{"compound": "Sr₅Ga₆", "space_group": "Cmmm, #65", "method": "DFT (r2SCAN)", "reflectivity at 450 nm [%]": 44, "reflectivity at 550 nm [%]": 43, "reflectivity at 633 nm [%]": 46, "reflectivity at 650 nm [%]": 47}
{"compound": "Ba₂RhGa₂", "space_group": "C2/m, #12", "method": "DFT (r2SCAN)", "reflectivity at 450 nm [%]": 51, "reflectivity at 550 nm [%]": 51, "reflectivity at 633 nm [%]": 55, "reflectivity at 650 nm [%]": 55}
{"compound": "La2Cu4AlGe3", "space_group": "P-4m2", "method": "DFT (r2SCAN)", "reflectivity at 450 nm [%]": 47, "reflectivity at 550 nm [%]": 50, "reflectivity at 633 nm [%]": 48, "reflectivity at 650 nm [%]": 48}
{"compound": "ZrPtGa₂", "space_group": "Cmcm, #63", "method": "DFT (r2SCAN)", "reflectivity at 450 nm [%]": 54, "reflectivity at 550 nm [%]": 49, "reflectivity at 633 nm [%]": 53, "reflectivity at 650 nm [%]": 53}
{"compound": "BaSr₂Ga₂Si₂", "space_group": "Immm, #71", "method": "DFT (r2SCAN)", "reflectivity at 450 nm [%]": 42, "reflectivity at 550 nm [%]": 43, "reflectivity at 633 nm [%]": 40, "reflectivity at 650 nm [%]": 39}
{"compound": "neptunium dihydride (NpH₂)", "space_group": "Fm-3m, #225", "method": "DFT (r2SCAN)", "reflectivity at 450 nm [%]": 35, "reflectivity at 550 nm [%]": 38, "reflectivity at 633 nm [%]": 38, "reflectivity at 650 nm [%]": 36}
{"compound": "TiTaRhPt", "space_group": "I-4m2, #119", "method": "DFT (r2SCAN)", "reflectivity at 450 nm [%]": 54, "reflectivity at 550 nm [%]": 59, "reflectivity at 633 nm [%]": 55, "reflectivity at 650 nm [%]": 54}
{"compound": "Zr10Sn3Sb3", "space_group": "P-62m", "method": "DFT (r2SCAN)", "reflectivity at 450 nm [%]": 47, "reflectivity at 550 nm [%]": 49, "reflectivity at 633 nm [%]": 51, "reflectivity at 650 nm [%]": 51}
{"compound": "Ba₂Au₃ZnBi₄", "space_group": "P-4m2, #115", "method": "r²SCAN+rVV10", "reflectivity at 450 nm [%]": 50, "reflectivity at 550 nm [%]": 50, "reflectivity at 633 nm [%]": 51, "reflectivity at 650 nm [%]": 52}
{"compound": "Y2PtAu3Ga4", "space_group": "P-4m2", "method": "DFT (r2SCAN)", "reflectivity at 450 nm [%]": 44, "reflectivity at 550 nm [%]": 56, "reflectivity at 633 nm [%]": 62, "reflectivity at 650 nm [%]": 62}
{"compound": "Zr₈Mn", "space_group": "I4/mmm, #139", "method": "DFT (r2SCAN)", "reflectivity at 450 nm [%]": 54, "reflectivity at 550 nm [%]": 55, "reflectivity at 633 nm [%]": 59, "reflectivity at 650 nm [%]": 60}
{"compound": "Sr₂PtCu₃Ga₄", "space_group": "P-4m2, #115", "method": "DFT (r2SCAN)", "reflectivity at 450 nm [%]": 63, "reflectivity at 550 nm [%]": 70, "reflectivity at 633 nm [%]": 74, "reflectivity at 650 nm [%]": 74}
{"compound": "YZnAl", "space_group": "P-6m2, #187", "method": "DFT (r2SCAN)", "reflectivity at 450 nm [%]": 38, "reflectivity at 550 nm [%]": 43, "reflectivity at 633 nm [%]": 51, "reflectivity at 650 nm [%]": 53}
{"compound": "Sc₂Pd₄Au₃", "space_group": "C2/m, #12", "method": "DFT (r2SCAN)", "reflectivity at 450 nm [%]": 51, "reflectivity at 550 nm [%]": 51, "reflectivity at 633 nm [%]": 49, "reflectivity at 650 nm [%]": 49}
{"compound": "Rh₂NiGa", "space_group": "Fm-3m, #225", "method": "DFT (r2SCAN)", "reflectivity at 450 nm [%]": 61, "reflectivity at 550 nm [%]": 63, "reflectivity at 633 nm [%]": 65, "reflectivity at 650 nm [%]": 64}
{"compound": "Sr3Rh2Ge7", "space_group": "Cmmm", "method": "DFT (r2SCAN)", "reflectivity at 450 nm [%]": 45, "reflectivity at 550 nm [%]": 52, "reflectivity at 633 nm [%]": 57, "reflectivity at 650 nm [%]": 59}